Computed values

compound  theory  remark  enthalpy of bond dissociation at 298 K [kJ mol⁻¹]
gas-phase reaction NbF5(NH3) → NbF5 + NH3  ωB97M(2)//PBE0-D3(BJ)  not checked against measurements  118.2